DFT results

Q: What does r²SCAN give for an O atom (neighbours Ga at 1.82 Å (which has 4 O), Zn at 1.91 Å (3 O), Zn at 2.04 Å (5 O); 3.03 Å from the defect) at an O vacancy holding one H (charge -1; as H on metal; the missing O was bonded to 3 In and 1 Zn; nearest metals Zn at 2.1 Å, In at 2.3 Å, In at 2.5 Å, In at 2.5 Å and In at 2.8 Å) in amorphous InGaZnO4 with a low mass density of 5.53 g cm⁻³ (remark: not checked against measurements; a learned potential made the glass; it may ionize in a larger cell; metals trap two of the electrons, and in HSE06 such forms are almost never as stable as charge +1; without the cell's charged background, about 0.2 eV higher per unit of positive charge; with the core hole its sign may differ)?
A: The initial-state contribution to the O 1s binding energy shift from the average over O atoms in the defect-free film is -0.56 eV and the initial-state contribution to the O 1s binding energy shift, referenced to the same atom with no defect present is -0.57 eV.

Q: What does r²SCAN give for an O atom (bonded to 2 In and 1 Ga; 2.55 Å from the defect) at an O vacancy holding two H (charge 0; as two H on metals; the missing O was bonded to 1 In and 2 Ga; nearest metals Ga at 1.9 Å, Ga at 2.0 Å, In at 2.5 Å, In at 3.1 Å and In at 3.3 Å) in a-In-Ga-O (cation ratio In:Ga = 2:1) (remark: not checked against measurements; a learned potential made the glass; with the core hole its sign may differ)?
A: The initial-state contribution to the O 1s binding energy shift from the average over O atoms in the defect-free film is -0.41 eV and the initial-state contribution to the O 1s binding energy shift, referenced to the same atom with no defect present is -0.14 eV.

Task: estimate the r²SCAN result for an O atom (bonded to 1 In, 1 Ga and 2 Zn; 3.32 Å from the defect) at interstitial H (charge +1; as a hydroxyl; nearest metals In at 2.6 Å, Zn at 2.7 Å, In at 2.7 Å, Ga at 2.7 Å and In at 3.0 Å) in amorphous indium gallium zinc oxide with an atomic ratio of In:Ga:Zn = 2:1:2 (remark: not checked against measurements; a learned potential made the glass; without the cell's charged background, about 0.2 eV higher per unit of positive charge; with the core hole its sign may differ).
Answer: initial-state contribution to the O 1s binding energy shift from the average over O atoms in the defect-free film 0.34 eV and initial-state contribution to the O 1s binding energy shift, referenced to the same atom with no defect present 0.13 eV

Q: What does r²SCAN give for an O atom (bonded to 1 In and 2 Ga; 2.56 Å from the defect) at interstitial H (charge -1; as a hydroxyl; nearest metals Ga at 2.4 Å, Ga at 2.4 Å, Ga at 2.5 Å, In at 2.6 Å and Ga at 3.1 Å) in a-In-Ga-O (cation ratio In:Ga = 1:2) (remark: not checked against measurements; a learned potential made the glass; metals trap two of the electrons, and in HSE06 such forms are almost never as stable as charge +1; includes a lasting rearrangement of the glass; without the cell's charged background, about 0.2 eV higher per unit of positive charge; with the core hole its sign may differ)?
A: The initial-state contribution to the O 1s binding energy shift from the average over O atoms in the defect-free film is -0.03 eV and the initial-state contribution to the O 1s binding energy shift, referenced to the same atom with no defect present is -0.60 eV.

Q: What does r²SCAN give for an O atom (bonded to 1 In, 1 Ga and 1 Zn; 2.81 Å from the defect) at an O vacancy (charge 0; the missing O was bonded to 2 Ga and 1 Zn; nearest metals Ga at 1.6 Å, Ga at 1.9 Å, Zn at 2.6 Å, Ga at 3.0 Å and Ga at 3.1 Å) in amorphous indium gallium zinc oxide with an atomic ratio of In:Ga:Zn = 1:2:1 (remark: not checked against measurements; a learned potential made the glass; with the core hole its sign may differ)?
A: The initial-state contribution to the O 1s binding energy shift from the average over O atoms in the defect-free film is -0.22 eV and the initial-state contribution to the O 1s binding energy shift, referenced to the same atom with no defect present is 0.12 eV.

Task: estimate the r²SCAN result for an O atom (bonded to 2 In, 1 Ga and 1 Zn; to 1 In, 1 Ga and 1 Zn without the defect; 3.40 Å from the defect) at an O vacancy with one H 2.9 Å away (charge -1; as H on metal; the missing O was bonded to 2 In and 2 Ga; the metals nearest to the vacant site are Zn at 0.9 Å, In at 2.2 Å, In at 2.4 Å, Ga at 2.6 Å and Zn at 3.4 Å) in amorphous In-Ga-Zn oxide (In:Ga:Zn = 2:3:1) (remark: not checked against measurements; a learned potential made the glass; metals trap two of the electrons, and in HSE06 such forms are almost never as stable as charge +1; without the cell's charged background, about 0.2 eV higher per unit of positive charge; with the core hole its sign may differ).
Answer: initial-state contribution to the O 1s binding energy shift from the average over O atoms in the defect-free film -0.07 eV and initial-state contribution to the O 1s binding energy shift, referenced to the same atom with no defect present 0.00 eV

Task: estimate the r²SCAN result for an O atom (bonded to 2 In and 2 Zn; 3.45 Å from the defect) at an O vacancy holding one H (charge +1; as H on metal; the missing O was bonded to 1 In and 3 Zn; nearest metals Zn at 1.7 Å, In at 1.9 Å, Zn at 2.2 Å, Zn at 2.7 Å and In at 3.3 Å) in a-In-Zn-O (cation ratio In:Zn = 1:2) (remark: not checked against measurements; a learned potential made the glass; without the cell's charged background, about 0.2 eV higher per unit of positive charge; with the core hole its sign may differ).
Answer: initial-state contribution to the O 1s binding energy shift from the average over O atoms in the defect-free film 0.45 eV and initial-state contribution to the O 1s binding energy shift, referenced to the same atom with no defect present 0.08 eV

Task: estimate the r²SCAN result for an O atom (bonded to 2 In and 2 Ga; 2.96 Å from the defect) at interstitial H (charge +1; as a hydroxyl; nearest metals Ga at 2.3 Å, In at 2.6 Å, Ga at 2.7 Å, In at 2.9 Å and In at 2.9 Å) in a-In-Ga-O (cation ratio In:Ga = 1:5) (remark: not checked against measurements; a learned potential made the glass; without the cell's charged background, about 0.2 eV higher per unit of positive charge; with the core hole its sign may differ).
Answer: initial-state contribution to the O 1s binding energy shift from the average over O atoms in the defect-free film 0.67 eV and initial-state contribution to the O 1s binding energy shift, referenced to the same atom with no defect present 0.18 eV